First-principles data

Task: estimate the PBEsol result for Zr4CS (space group P2/m, No. 10).
Answer: volume 18 Å^3/atom

Task: estimate the PET-OMat-S (machine-learned potential) result for V12Ge3As (space group Fm-3).
Answer: volume 13 Å^3/atom